At the rev-vdW-DF2 level, the band of the O-H stretch of hydrogen-bonded OH bonded to Si (one mode per cell) at the reacting site after the step O-H* + Hf(NEtMe)4 → O-Hf(NEtMe)3* + HNEtMe on (2×1)-reconstructed Si(100) surface with each dimer capped by one OH and one H and all OH on the same side of the row (slab model with a cell area of 1.2 nm²) (remark: the product may have lower forms) shows an ω_harm of 2968 cm^-1.